Relaxed structures from a DFT study of the reaction OH* → O* + H* (ligand's decomposition on a metal; following H2O → OH* + H) on bare Al(111)

They can include metastable forms and reference structures, such as a clean host or a free molecule. Learned potentials proposed many of the starting structures, and made any amorphous part.

A slab (Al64HO), relaxed in r2SCAN+rVV10 with the first 32 atoms held:
66
Lattice="11.281 0 0 -5.6405 9.7696 0 0 0 22.5" pbc="T T F"
Al 0 1.628 6
Al 2.82 1.628 6
Al 5.641 1.628 6
Al 8.461 1.628 6
Al -1.41 4.071 6
Al 1.41 4.071 6
Al 4.23 4.071 6
Al 7.051 4.071 6
Al -2.82 6.513 6
Al 0 6.513 6
Al 2.82 6.513 6
Al 5.641 6.513 6
Al -4.23 8.956 6
Al -1.41 8.956 6
Al 1.41 8.956 6
Al 4.23 8.956 6
Al 1.41 0.814 8.303
Al 4.23 0.814 8.303
Al 7.051 0.814 8.303
Al 9.871 0.814 8.303
Al 0 3.257 8.303
Al 2.82 3.257 8.303
Al 5.64 3.257 8.303
Al 8.461 3.257 8.303
Al -1.41 5.699 8.303
Al 1.41 5.699 8.303
Al 4.23 5.699 8.303
Al 7.051 5.699 8.303
Al -2.82 8.141 8.303
Al 0 8.141 8.303
Al 2.82 8.141 8.303
Al 5.641 8.141 8.303
Al 9.84 2.46 10.544
Al 0.024 0 10.602
Al 8.474 0 10.59
Al 1.422 2.421 10.602
Al 4.229 2.436 10.588
Al 7.041 2.448 10.59
Al 0.006 4.874 10.59
Al 2.83 4.872 10.602
Al 5.643 4.883 10.597
Al 8.451 4.889 10.59
Al -4.226 7.332 10.589
Al -1.393 7.308 10.564
Al 1.435 7.313 10.59
Al 4.246 7.325 10.603
Al 0.026 9.764 10.563
Al 2.817 0.002 10.658
Al -0.167 1.725 12.784
Al -1.292 8.887 12.811
Al 5.617 1.607 12.911
Al 8.392 1.646 12.901
Al 1.406 4.045 12.904
Al -1.459 4.122 12.901
Al 4.223 4.054 12.932
Al 7.024 4.086 12.91
Al -2.814 6.543 12.911
Al 0.035 6.476 12.906
Al 2.842 6.5 12.919
Al 5.651 6.527 12.934
Al 1.46 8.943 12.906
Al 4.251 8.971 12.905
Al 2.844 1.631 12.994
Al -4.222 8.933 12.994
O 1.952 0.501 14.266
H 2.419 0.232 15.07

A slab (Al64HO), relaxed in r2SCAN+rVV10 with the first 32 atoms held:
66
Lattice="11.281 0 0 -5.6405 9.7696 0 0 0 22.5" pbc="T T F"
Al 0 1.628 6
Al 2.82 1.628 6
Al 5.641 1.628 6
Al 8.461 1.628 6
Al -1.41 4.071 6
Al 1.41 4.071 6
Al 4.23 4.071 6
Al 7.051 4.071 6
Al -2.82 6.513 6
Al 0 6.513 6
Al 2.82 6.513 6
Al 5.641 6.513 6
Al -4.23 8.956 6
Al -1.41 8.956 6
Al 1.41 8.956 6
Al 4.23 8.956 6
Al 1.41 0.814 8.303
Al 4.23 0.814 8.303
Al 7.051 0.814 8.303
Al 9.871 0.814 8.303
Al 0 3.257 8.303
Al 2.82 3.257 8.303
Al 5.64 3.257 8.303
Al 8.461 3.257 8.303
Al -1.41 5.699 8.303
Al 1.41 5.699 8.303
Al 4.23 5.699 8.303
Al 7.051 5.699 8.303
Al -2.82 8.141 8.303
Al 0 8.141 8.303
Al 2.82 8.141 8.303
Al 5.641 8.141 8.303
Al 2.824 0.029 10.608
Al 8.462 0.001 10.579
Al -1.409 2.445 10.578
Al 1.437 2.43 10.604
Al 4.205 2.428 10.606
Al 7.052 2.446 10.581
Al -0.002 4.884 10.577
Al 2.82 4.89 10.568
Al 5.645 4.883 10.58
Al 8.46 4.884 10.579
Al -4.227 7.322 10.578
Al -1.413 7.325 10.579
Al 1.414 7.327 10.579
Al 4.23 7.326 10.578
Al 0.006 9.767 10.57
Al 5.635 9.765 10.565
Al -0.015 1.621 12.861
Al 5.655 1.621 12.865
Al 8.46 1.627 12.891
Al -1.415 4.076 12.891
Al 1.408 4.088 12.864
Al 4.232 4.086 12.865
Al 7.056 4.076 12.894
Al -2.82 6.507 12.89
Al 0.002 6.513 12.889
Al 2.821 6.522 12.89
Al 5.638 6.511 12.887
Al -4.245 8.944 12.86
Al -1.394 8.943 12.861
Al 1.424 8.949 12.889
Al 4.223 8.95 12.886
Al 2.821 1.625 13.297
O 2.63 1.585 15.025
H 3.352 1.767 15.629

A slab (Al64HO), relaxed in r2SCAN+rVV10 with the first 32 atoms held:
66
Lattice="11.281 0 0 -5.6405 9.7696 0 0 0 22.5" pbc="T T F"
Al 0 1.628 6
Al 2.82 1.628 6
Al 5.64 1.628 6
Al 8.461 1.628 6
Al -1.41 4.071 6
Al 1.41 4.071 6
Al 4.23 4.071 6
Al 7.051 4.071 6
Al -2.82 6.513 6
Al 0 6.513 6
Al 2.82 6.513 6
Al 5.64 6.513 6
Al -4.23 8.956 6
Al -1.41 8.956 6
Al 1.41 8.956 6
Al 4.23 8.956 6
Al 1.41 0.814 8.303
Al 4.23 0.814 8.303
Al 7.051 0.814 8.303
Al 9.871 0.814 8.303
Al 0 3.257 8.303
Al 2.82 3.257 8.303
Al 5.64 3.257 8.303
Al 8.461 3.257 8.303
Al -1.41 5.699 8.303
Al 1.41 5.699 8.303
Al 4.23 5.699 8.303
Al 7.051 5.699 8.303
Al -2.82 8.141 8.303
Al 0 8.141 8.303
Al 2.82 8.141 8.303
Al 5.64 8.141 8.303
Al 7.086 2.464 10.54
Al 5.616 -0.001 10.608
Al 8.444 0.001 10.594
Al -1.403 2.447 10.588
Al 1.412 2.435 10.583
Al 4.219 2.421 10.608
Al -2.813 4.892 10.588
Al -0.004 4.882 10.595
Al 2.81 4.871 10.608
Al 5.633 4.87 10.594
Al -1.415 7.332 10.584
Al 1.393 7.325 10.609
Al 4.203 7.312 10.597
Al 7.032 7.31 10.562
Al 5.616 9.764 10.562
Al 2.826 0.002 10.664
Al 5.831 1.738 12.774
Al -4.352 8.886 12.815
Al 0.012 1.609 12.898
Al 8.535 1.65 12.9
Al 4.232 4.031 12.918
Al -1.382 4.088 12.907
Al 1.413 4.053 12.928
Al 7.106 4.128 12.896
Al -2.833 6.537 12.896
Al -0.014 6.525 12.931
Al 2.792 6.497 12.926
Al 5.599 6.472 12.906
Al 4.176 8.943 12.905
Al 1.379 8.976 12.915
Al 2.775 1.631 12.993
Al -1.429 8.914 12.992
O 3.601 0.448 14.247
H 4.181 0.783 14.946

A slab (Al64HO), relaxed in r2SCAN+rVV10 with the first 32 atoms held:
66
Lattice="11.281 0 0 -5.6405 9.7696 0 0 0 22.5" pbc="T T F"
Al 0 1.628 6
Al 2.82 1.628 6
Al 5.641 1.628 6
Al 8.461 1.628 6
Al -1.41 4.071 6
Al 1.41 4.071 6
Al 4.23 4.071 6
Al 7.051 4.071 6
Al -2.82 6.513 6
Al 0 6.513 6
Al 2.82 6.513 6
Al 5.641 6.513 6
Al -4.23 8.956 6
Al -1.41 8.956 6
Al 1.41 8.956 6
Al 4.23 8.956 6
Al 1.41 0.814 8.303
Al 4.23 0.814 8.303
Al 7.051 0.814 8.303
Al 9.871 0.814 8.303
Al 0 3.257 8.303
Al 2.82 3.257 8.303
Al 5.64 3.257 8.303
Al 8.461 3.257 8.303
Al -1.41 5.699 8.303
Al 1.41 5.699 8.303
Al 4.23 5.699 8.303
Al 7.051 5.699 8.303
Al -2.82 8.141 8.303
Al 0 8.141 8.303
Al 2.82 8.141 8.303
Al 5.641 8.141 8.303
Al 9.833 2.463 10.539
Al 0.024 0.001 10.609
Al 8.476 0.001 10.592
Al 1.424 2.422 10.609
Al 4.229 2.436 10.583
Al 7.042 2.448 10.587
Al 0.007 4.87 10.593
Al 2.83 4.872 10.608
Al 5.643 4.883 10.595
Al 8.451 4.89 10.587
Al -4.227 7.331 10.583
Al -1.393 7.309 10.561
Al 1.437 7.312 10.594
Al 4.247 7.326 10.608
Al 0.025 9.763 10.561
Al 2.816 0.002 10.659
Al -0.191 1.74 12.773
Al -1.294 8.889 12.807
Al 5.629 1.609 12.898
Al 8.383 1.651 12.902
Al 1.408 4.031 12.918
Al -1.468 4.128 12.902
Al 4.226 4.054 12.937
Al 7.02 4.091 12.904
Al -2.812 6.535 12.898
Al 0.037 6.474 12.912
Al 2.846 6.499 12.927
Al 5.651 6.526 12.932
Al 1.465 8.944 12.911
Al 4.264 8.978 12.916
Al 2.866 1.63 12.999
Al -4.209 8.914 12.998
O 2.041 0.449 14.256
H 1.455 0.788 14.947

A slab (Al64HO), relaxed in r2SCAN+rVV10 with the first 32 atoms held:
66
Lattice="11.281 0 0 -5.6405 9.7696 0 0 0 22.5" pbc="T T F"
Al 0 1.628 6
Al 2.82 1.628 6
Al 5.641 1.628 6
Al 8.461 1.628 6
Al -1.41 4.071 6
Al 1.41 4.071 6
Al 4.23 4.071 6
Al 7.051 4.071 6
Al -2.82 6.513 6
Al 0 6.513 6
Al 2.82 6.513 6
Al 5.641 6.513 6
Al -4.23 8.956 6
Al -1.41 8.956 6
Al 1.41 8.956 6
Al 4.23 8.956 6
Al 1.41 0.814 8.303
Al 4.23 0.814 8.303
Al 7.051 0.814 8.303
Al 9.871 0.814 8.303
Al 0 3.257 8.303
Al 2.82 3.257 8.303
Al 5.64 3.257 8.303
Al 8.461 3.257 8.303
Al -1.41 5.699 8.303
Al 1.41 5.699 8.303
Al 4.23 5.699 8.303
Al 7.051 5.699 8.303
Al -2.82 8.141 8.303
Al 0 8.141 8.303
Al 2.82 8.141 8.303
Al 5.641 8.141 8.303
Al 2.815 0.008 10.491
Al 0.025 0.021 10.623
Al 5.644 0.017 10.582
Al 8.481 0.019 10.602
Al 4.199 2.433 10.612
Al 7.05 2.448 10.58
Al 9.866 2.447 10.579
Al 0.003 4.901 10.568
Al 2.829 4.904 10.595
Al 5.634 4.881 10.593
Al 8.46 4.876 10.575
Al -1.414 7.339 10.579
Al 4.243 7.338 10.614
Al 7.047 7.321 10.57
Al 1.415 7.356 10.602
Al 1.414 2.434 10.69
Al 8.462 1.632 12.92
Al 5.678 1.668 12.883
Al -1.39 4.072 12.903
Al 7.037 4.053 12.905
Al 1.397 4.198 12.874
Al -2.817 6.409 12.856
Al 5.626 6.457 12.938
Al -0.006 6.558 12.911
Al 2.837 6.558 12.925
Al -4.272 8.811 12.879
Al -1.329 8.935 12.868
Al 1.431 8.983 12.93
Al 4.267 8.978 12.943
Al -0.071 1.693 12.974
Al 4.197 4.05 12.957
Al 2.714 1.73 13.106
O -2.826 9.714 13.556
H 1.185 1.685 14.164

A slab (Al64HO), relaxed in r2SCAN+rVV10 with the first 32 atoms held:
66
Lattice="11.281 0 0 -5.6405 9.7696 0 0 0 22.5" pbc="T T F"
Al 0 1.628 6
Al 2.82 1.628 6
Al 5.641 1.628 6
Al 8.461 1.628 6
Al -1.41 4.071 6
Al 1.41 4.071 6
Al 4.23 4.071 6
Al 7.051 4.071 6
Al -2.82 6.513 6
Al 0 6.513 6
Al 2.82 6.513 6
Al 5.641 6.513 6
Al -4.23 8.956 6
Al -1.41 8.956 6
Al 1.41 8.956 6
Al 4.23 8.956 6
Al 1.41 0.814 8.303
Al 4.23 0.814 8.303
Al 7.051 0.814 8.303
Al 9.871 0.814 8.303
Al 0 3.257 8.303
Al 2.82 3.257 8.303
Al 5.64 3.257 8.303
Al 8.461 3.257 8.303
Al -1.41 5.699 8.303
Al 1.41 5.699 8.303
Al 4.23 5.699 8.303
Al 7.051 5.699 8.303
Al -2.82 8.141 8.303
Al 0 8.141 8.303
Al 2.82 8.141 8.303
Al 5.641 8.141 8.303
Al 2.814 0.003 10.488
Al 5.634 0.004 10.583
Al 8.465 0 10.583
Al -1.407 2.44 10.587
Al 4.22 2.447 10.581
Al 7.054 2.448 10.58
Al 0.001 4.881 10.583
Al 2.824 4.884 10.607
Al 5.64 4.885 10.589
Al 8.457 4.879 10.58
Al -1.417 7.33 10.583
Al 1.403 7.331 10.602
Al 4.233 7.324 10.607
Al 7.041 7.334 10.582
Al 0.013 0.027 10.654
Al 1.394 2.417 10.653
Al 8.447 1.615 12.898
Al 2.865 1.734 12.914
Al 5.694 1.667 12.867
Al -1.406 4.09 12.898
Al 1.411 4.099 12.907
Al 4.245 4.092 12.94
Al 7.048 4.072 12.904
Al -2.827 6.447 12.867
Al -0.013 6.528 12.922
Al 2.81 6.52 12.924
Al 5.629 6.488 12.94
Al -4.3 8.866 12.915
Al -1.376 8.936 12.892
Al 4.207 8.94 12.906
Al 1.392 8.961 12.921
Al -0.109 1.692 13.076
O 2.779 0.024 13.573
H 0.531 1.32 14.521

A slab (Al64HO), relaxed in r2SCAN+rVV10 with the first 32 atoms held:
66
Lattice="11.281 0 0 -5.6405 9.7696 0 0 0 22.5" pbc="T T F"
Al 0 1.628 6
Al 2.82 1.628 6
Al 5.64 1.628 6
Al 8.461 1.628 6
Al -1.41 4.071 6
Al 1.41 4.071 6
Al 4.23 4.071 6
Al 7.051 4.071 6
Al -2.82 6.513 6
Al 0 6.513 6
Al 2.82 6.513 6
Al 5.64 6.513 6
Al -4.23 8.956 6
Al -1.41 8.956 6
Al 1.41 8.956 6
Al 4.23 8.956 6
Al 1.41 0.814 8.303
Al 4.23 0.814 8.303
Al 7.051 0.814 8.303
Al 9.871 0.814 8.303
Al 0 3.257 8.303
Al 2.82 3.257 8.303
Al 5.64 3.257 8.303
Al 8.461 3.257 8.303
Al -1.41 5.699 8.303
Al 1.41 5.699 8.303
Al 4.23 5.699 8.303
Al 7.051 5.699 8.303
Al -2.82 8.141 8.303
Al 0 8.141 8.303
Al 2.82 8.141 8.303
Al 5.64 8.141 8.303
Al 8.439 0.006 10.565
Al 1.408 2.448 10.583
Al 4.23 2.443 10.579
Al 7.047 2.448 10.589
Al 9.863 2.449 10.579
Al -0.004 4.899 10.577
Al 2.837 4.9 10.583
Al 5.647 4.873 10.578
Al 8.456 4.883 10.597
Al -1.41 7.317 10.582
Al 1.416 7.333 10.596
Al 4.24 7.322 10.605
Al 7.041 7.324 10.611
Al -2.815 9.767 10.576
Al 0.01 9.767 10.576
Al 5.633 9.759 10.611
Al 1.42 4.115 12.846
Al 4.15 8.979 12.848
Al -0.043 1.647 12.913
Al 5.64 1.621 12.911
Al 8.452 1.637 12.916
Al 2.861 1.652 12.918
Al 4.237 4.046 12.913
Al 7.06 4.04 12.918
Al -1.406 4.065 12.918
Al 5.657 6.427 12.901
Al -2.812 6.492 12.921
Al 0.009 6.513 12.92
Al 2.843 6.517 12.919
Al -4.155 8.901 12.936
Al -1.362 8.93 12.852
Al 1.399 8.962 12.919
O 1.409 0.808 13.669
H 5.648 8.188 13.766
